Computed values

Compound  System  Theory  Ionization energy [eV]
Bi2Se2Te  ultrathin sheet, two layers, parallel, Se over Se  LAK  5.89
Bi2Te2Se  sheet  rSCAN  5.62